Simulation summary

Q: What does DFT-HSE06 give for C on N's site next to Si on Al's site in wurtzite AlN [P63mc] (charge +1, spin 1/2, about Cs symmetry)?
A: The net spin on all the Al atoms is 0.12 electrons, the net spin on all the C atoms is 0.61 electrons, the net spin on all the N atoms is 0.27 electrons and the net spin on all the Si atoms is 0.01 electrons.

Task: estimate the DFT-HSE06 result for Ge_Al-Ga_Al in α-Al2O3 [#167] (charge state 0, total spin 1/2, approximate point group C3) (remark: this charge is never the stable one).
Answer: net spin on all the Al atoms 0.02 electrons, net spin on all the Ga atoms 0.00 electrons, net spin on all the Ge atoms 0.39 electrons and net spin on all the O atoms 0.59 electrons